Calculated properties

tetragonal MgHg4Te5 in I-4m2, Cl_i defect by r2SCAN+rVV10 (remark: may include the filling of a band, with the framework broken) -> Eb of one added Cl atom 0.30 eV
Ta2GaC MAX phase in P63/mmc, Cl_i defect by r2SCAN meta-GGA -> Eb of one added Cl atom -2.22 eV, ΔV on adding one Cl atom 18.2 Å^3, M_tot(host cell + one Cl atom) − M_tot(host cell) 0.00 μB
Hf5Si4 in P41212, interstitial Cl by r2SCAN meta-GGA -> Eb of one added Cl atom -1.50 eV, ΔV on adding one Cl atom 20.8 Å^3, M_tot(host cell + one Cl atom) − M_tot(host cell) 0.00 μB
orthorhombic BaPtSi2 in Pmmn, Cl_i defect by r2SCAN meta-GGA -> Eb of one added Cl atom 0.51 eV, ΔV on adding one Cl atom 26.6 Å^3, M_tot(host cell + one Cl atom) − M_tot(host cell) 0.00 μB
monoclinic Ta2NbC2 in C2/c, Cl_i defect by r2SCAN meta-GGA -> Eb of one added Cl atom -2.06 eV, ΔV on adding one Cl atom 14.8 Å^3, M_tot(host cell + one Cl atom) − M_tot(host cell) 0.00 μB
monoclinic Sc5SbTe5 in C2/m, Cl_i defect by r2SCAN+rVV10 -> Eb of one added Cl atom 0.62 eV, ΔV on adding one Cl atom 15.8 Å^3, M_tot(host cell + one Cl atom) − M_tot(host cell) 0.00 μB
tetragonal ZrMoN in P4/nmm, Cl_i defect by r2SCAN meta-GGA (remark: with one N atom pushed out of its site, with the framework broken) -> Eb of one added Cl atom -2.84 eV
HfGe in Pnma, interstitial Cl by r2SCAN meta-GGA -> Eb of one added Cl atom -3.49 eV, ΔV on adding one Cl atom 24.3 Å^3, M_tot(host cell + one Cl atom) − M_tot(host cell) 0.00 μB
cubic Ti2C, Cl_i defect by r2SCAN meta-GGA -> Eb of one added Cl atom 1.53 eV, ΔV on adding one Cl atom 13.7 Å^3, M_tot(host cell + one Cl atom) − M_tot(host cell) 0.00 μB
orthorhombic Sc3HfN4 in Cmmm, Cl_i defect by r2SCAN meta-GGA (remark: with the framework broken) -> Eb of one added Cl atom -6.10 eV
alpha-Ta3Ge, Cl_i defect by r2SCAN meta-GGA -> Eb of one added Cl atom -2.81 eV, ΔV on adding one Cl atom 17.8 Å^3, M_tot(host cell + one Cl atom) − M_tot(host cell) 0.00 μB
Pt5Cu3 in R-3m, interstitial Cl by r2SCAN meta-GGA -> Eb of one added Cl atom -3.01 eV, ΔV on adding one Cl atom 17.3 Å^3, M_tot(host cell + one Cl atom) − M_tot(host cell) 0.00 μB